According to r2SCAN+rVV10, CF3COOH adsorbed on methylated amorphous SiO2 with 2.8 Si-CH3/nm² and 1.4 OH/nm² (model of SiOCH) (1.45 nm² periodic slab model) (remark: one patch of a glass that a learned potential made; the slab may have a lower form) has an adsorption-induced dipole moment per cell, positive if its positive end points away from the surface of -0.15 e Å, a shift in the adsorption energy due to zero-point vibrations of 0.04 eV and an entropy of adsorption in the harmonic approximation at 250 °C and 1 bar of -180 J/(mol K).
According to r2SCAN+rVV10, tricarbonyl(2,3-dimethylbutadiene)ruthenium adsorbed on amorphous Al2O3 with 7.2 OH per nm² (1.11 nm² cell) (remark: one patch of a glass that a learned potential made; the slab has a lower form) has an adsorption-induced dipole moment per cell, positive if its positive end points away from the surface of 0.12 e Å, a shift in the adsorption energy due to zero-point vibrations of 0.03 eV and an entropy of adsorption in the harmonic approximation at 250 °C and 1 bar of -196 J/(mol K).
According to r2SCAN+rVV10, TaCl5 adsorbed on bare W(110) (1.13 nm² cell) has an adsorption-induced dipole moment per cell, positive if its positive end points away from the surface of -0.31 e Å, a Δφ on adsorption of 0.49 eV, a shift in the adsorption energy due to zero-point vibrations of 0.00 eV and an entropy of adsorption in the harmonic approximation at 250 °C and 1 bar of -186 J/(mol K).
According to r2SCAN+rVV10, dicarbonyl(methylcyclopentadienyl)(nitrosyl)molybdenum adsorbed on Cu2O(100) with a bridging OH density of 5.6 nm⁻², as a model of the native oxide on Cu (1.43 nm² periodic slab model) has an adsorption-induced dipole moment per cell, positive if its positive end points away from the surface of 0.13 e Å, a shift in the adsorption energy due to zero-point vibrations of 0.02 eV and an entropy of adsorption in the harmonic approximation at 250 °C and 1 bar of -193 J/(mol K).
According to r2SCAN+rVV10, AsH3 adsorbed on amorphous Si2N2O (1.7 NH2/nm², 3.4 OH/nm², 3.4 NH/nm²) (1.18 nm² periodic slab model) (remark: one patch of a glass that a learned potential made; the slab has a lower form) has an adsorption-induced dipole moment per cell, positive if its positive end points away from the surface of -0.01 e Å, a shift in the adsorption energy due to zero-point vibrations of 0.04 eV and an entropy of adsorption in the harmonic approximation at 250 °C and 1 bar of -124 J/(mol K).
At the r2SCAN+rVV10 level, dicarbonyl(cyclopentadienyl)(ethyl)ruthenium adsorbed on amorphous HfO2 with 6.7 OH per nm² (1.19 nm² cell) (remark: one patch of a glass that a learned potential made) shows an adsorption-induced dipole moment per cell, positive if its positive end points away from the surface of 0.17 e Å, a shift in the adsorption energy due to zero-point vibrations of 0.04 eV and an entropy of adsorption in the harmonic approximation at 250 °C and 1 bar of -198 J/(mol K).
According to r2SCAN+rVV10, tricarbonyl(1,3-cyclohexadiene)ruthenium adsorbed on clean Pt(111) (1.07 nm² periodic slab model) (remark: its electronic state is in doubt; the adsorbed molecule has a nearly broken bond) has an adsorption-induced dipole moment per cell, positive if its positive end points away from the surface of 0.74 e Å, a Δφ on adsorption of -1.25 eV, a shift in the adsorption energy due to zero-point vibrations of -0.01 eV and an entropy of adsorption in the harmonic approximation at 250 °C and 1 bar of -233 J/(mol K).
According to r2SCAN+rVV10, RuO4 adsorbed on bare tetragonal W2N(001), of the β-Mo2N type (1.46 nm² cell) (remark: the slab has a lower form) has an adsorption-induced dipole moment per cell, positive if its positive end points away from the surface of -0.51 e Å, a Δφ on adsorption of 0.61 eV, a shift in the adsorption energy due to zero-point vibrations of 0.03 eV and an entropy of adsorption in the harmonic approximation at 250 °C and 1 bar of -198 J/(mol K).
At the r2SCAN+rVV10 level, bis(ethylcyclopentadienyl)ruthenium adsorbed on bare TiN(100) surface (1.16 nm² periodic slab model) (remark: its electronic state is in doubt) shows an adsorption-induced dipole moment per cell, positive if its positive end points away from the surface of 0.23 e Å, a Δφ on adsorption of -0.38 eV, a shift in the adsorption energy due to zero-point vibrations of 0.00 eV and an entropy of adsorption in the harmonic approximation at 250 °C and 1 bar of -191 J/(mol K).
According to r2SCAN+rVV10, phenol adsorbed on clean Cu(111) (0.88 nm² periodic slab model) has an adsorption-induced dipole moment per cell, positive if its positive end points away from the surface of 0.40 e Å, a Δφ on adsorption of -0.82 eV, a shift in the adsorption energy due to zero-point vibrations of -0.01 eV and an entropy of adsorption in the harmonic approximation at 250 °C and 1 bar of -158 J/(mol K).
According to r2SCAN+rVV10, tricarbonyl(trimethylenemethane)ruthenium adsorbed on Si(100)-(2×1), with one H on each dimer atom (1.18 nm² cell) has an adsorption-induced dipole moment per cell, positive if its positive end points away from the surface of 0.28 e Å, a shift in the adsorption energy due to zero-point vibrations of 0.01 eV and an entropy of adsorption in the harmonic approximation at 250 °C and 1 bar of -172 J/(mol K).
At the r2SCAN+rVV10 level, bis(cyclopentadienyl)ruthenium adsorbed on hydroxylated monoclinic ZrO2(-111), with 4.5 bridging OH per nm² (1.33 nm² cell) shows an adsorption-induced dipole moment per cell, positive if its positive end points away from the surface of 0.34 e Å, a shift in the adsorption energy due to zero-point vibrations of 0.04 eV and an entropy of adsorption in the harmonic approximation at 250 °C and 1 bar of -166 J/(mol K).
At the r2SCAN+rVV10 level, H2 adsorbed on amorphous TiO2 at 4.1 OH per nm² with surface O-MoO2Cl* formed via O-H* + MoO2Cl2 → O-MoO2Cl* + HCl (1.46 nm² periodic slab model) (remark: one patch of a glass that a learned potential made; the precursor's own reaction is doubtful) shows an adsorption-induced dipole moment per cell, positive if its positive end points away from the surface of 0.01 e Å, a shift in the adsorption energy due to zero-point vibrations of 0.03 eV and an entropy of adsorption in the harmonic approximation at 250 °C and 1 bar of -56 J/(mol K).
At the r2SCAN+rVV10 level, SiH2Cl2 adsorbed on bare Ge(100) slab with buckled Ge–Ge dimers in p(2×2) periodicity (1.28 nm² periodic slab model) shows an adsorption-induced dipole moment per cell, positive if its positive end points away from the surface of 0.04 e Å, a shift in the adsorption energy due to zero-point vibrations of 0.01 eV and an entropy of adsorption in the harmonic approximation at 250 °C and 1 bar of -150 J/(mol K).
According to r2SCAN+rVV10, (diethylamino)trimethylsilane adsorbed on amorphous Si3N4 with 4.3×10¹⁴ cm⁻² NH2 and 4.3×10¹⁴ cm⁻² NH (1.16 nm² periodic slab model) (remark: one patch of a glass that a learned potential made; the slab has a lower form) has an adsorption-induced dipole moment per cell, positive if its positive end points away from the surface of 0.06 e Å, a shift in the adsorption energy due to zero-point vibrations of 0.04 eV and an entropy of adsorption in the harmonic approximation at 250 °C and 1 bar of -191 J/(mol K).
At the r2SCAN+rVV10 level, H2 adsorbed on a full inhibitor layer of (dimethylamino)trimethylsilane (bound by SiMe3(NMe2) + H* → SiC3H9* + C2H7N; 3.9 per nm²) on a-Ta2O5 with a surface OH coverage of 4.7 per nm² (1.27 nm² periodic slab model) (remark: one patch of a glass that a learned potential made; the slab has a lower form) shows an adsorption-induced dipole moment per cell, positive if its positive end points away from the surface of 0.01 e Å, a shift in the adsorption energy due to zero-point vibrations of 0.04 eV and an entropy of adsorption in the harmonic approximation at 250 °C and 1 bar of -61 J/(mol K).